DFT results

compound  symmetry  case  observed  functional  remark  result
CuInSnSe4  Imma  -  -  DFT-PBEsol  -  atomic volume 24 Å³ per atom
Ba2Rh2Zn  R-3m  -  -  DFT-r2SCAN  -  cell parameter a 4.512 Å; unit cell dimension c 28.25 Å; ρ_calc 5.460 g/cm^3; average distance from each atom to its closest neighbor 2.668 Å; shortest distance between rhodium and a neighbouring atom 2.612 Å
monoclinic ordered Al0.5In0.5Cl3  C2/c  -  -  rev-vdW-DF2  -  reciprocal of the direction-averaged inverse hole effective mass 2.312 mₑ
IrCo2PtSi4  Pmmm  -  -  revTPSS  doubtful: it includes the strain energy of another functional's geometry  formation enthalpy -0.4 eV atom⁻¹
L12 Ni3Al  -  +1% equibiaxial strain in (001)  -  DFT-PBEsol  -  atomic volume 11 Å³ per atom
tetragonal As2 Ga3 P1  I-4m2  -  -  DFT-PBEsol  doubtful  static dielectric constant ε_0 15
trigonal ordered Hf0.25Zr0.75P  P-3m1  20% unlike-species pairs, P-3m1 ordering  -  vdW-DF-C09  -  DOS within ~0.4 eV of E_F 0.305 states/eV per atom
monoclinic As5 B1 Ga2 In2  Cm  uniaxial strain ε = +2% along [100]  -  MACE-MPA-0 (machine-learned potential)  -  atomic volume 24 Å³ per atom
FeCo2Ga  P4/mmm  -  FeCo2Ga (Heusler): saturation moment per atom = 1.26 μB  PBEsol+SOC  -  net magnetization 1.2 Bohr magnetons per atom
Rh3Ni5  I-4m2  -  -  DFT-PBEsol  -  bulk modulus B 242 GPa
cubic antiperovskite Ca3GeO  Pm-3m  -  -  DFT-PBEsol  -  formation enthalpy -1.6 eV atom⁻¹
SrMgZnF6  P312  -1% biaxial strain in the (0001) plane  -  PET-MAD-S 1.6+D3(BJ) (machine-learned potential)  -  E_strained − E_unstrained 0.996 meV per atom; ⟨σ_∥⟩ (tension positive) -1.182 GPa